DFT results

1. single Mn atom adsorbed at the B step edge (triangular microfacet) of Os(0001): PBEsol ΔE(terrace → step foot) -0.589 eV
2. MgZn$_{7}$Se$_{8}$ [F-43m], Ag$_{\mathrm{Mg}}$ defect, atomically ordered alloy: HSE06 (remark: a lower state may be missing) ZPL (e⁻ capture at q = 0) 1.86 eV, Franck-Condon shift d$_{FC}$ for capture of an electron by a center of charge 0 0.18 eV, average phonon energy ⟨ħω⟩ for electron trapping at a defect of charge 0 25 meV, lower bound on the electron–phonon coupling strength (Huang–Rhys S) for electron capture at defect charge 0 7.0, classical nonradiative multiphonon (NMP) barrier for electron capture in charge state 0 4.02 eV, vertical emission energy for radiative electron capture by the 0 state 1.68 eV